DFT-r2SCAN predicts that tetragonal YZrAs (I4/mmm, #139) has a nearest neighbours (Zr–Zr) of 2.89 Å, a nearest neighbours (Zr–As) of 2.92 Å and a nearest neighbours (Y–As) of 2.98 Å.
DFT-r2SCAN predicts that monoclinic Zr$_2$Nb$_3$Ge$_4$ (P2$_1$/c, #14) has an electrons per atom (filled shells, Zr 4d) of 3.1, a band centre from the Fermi level (filled shells, Zr 4d) of -2.60 eV, an electrons per atom (filled shells, Nb 4d) of 4.4, a band centre from the Fermi level (filled shells, Nb 4d) of -2.75 eV, an electrons per atom (filled shells, Ge 4s) of 1.2 and a band centre from the Fermi level (filled shells, Ge 4s) of -9.75 eV.
DFT-r2SCAN predicts that hexagonal Co$_3$Ni$_3$Ir (P6$_3$/m, #176) has a mean Bader charge (Co) of 0.29 e, a mean Bader charge (Ni) of -0.03 e and a mean Bader charge (Ir) of -0.77 e.
DFT-r2SCAN gives orthorhombic MgPd$_2$Zn$_{10}$ (Fmmm, #69) an absorption of a small sphere in water (400 to 700 nm) of 12 μm²/μm³ and an absorption of a small sphere in water (700 to 1350 nm) of 2.2 μm²/μm³.